We ran r2SCAN+rVV10 on La$_{6}$BiAs$_{2}$Se$_{3}$ (C2/m, No. 12) and found that its mean atoms-in-molecules (AIM) basin volume for La is 23.7 Å^3, its mean atoms-in-molecules (AIM) basin volume for Bi is 42.4 Å^3, its mean atoms-in-molecules (AIM) basin volume for As is 35.7 Å^3 and its mean atoms-in-molecules (AIM) basin volume for Se is 34.4 Å^3.

We ran r2SCAN on MgAu6Zn5 (Immm) and found that its mean atoms-in-molecules (AIM) basin volume for Mg is 5.4 Å^3, its mean atoms-in-molecules (AIM) basin volume for Au is 21.2 Å^3 and its mean atoms-in-molecules (AIM) basin volume for Zn is 11.6 Å^3.